formula; space group; theory; remark; mixing energy relative to BaSrHf₂O₆ and PbSrHf₂O₆ in the P4/mmm structure [meV/atom]
BaPbSr₂Hf₄O₁₂; I4/mmm; DFT-PBE; doubtful: the cell and its end members may not have kept one structure; -0.474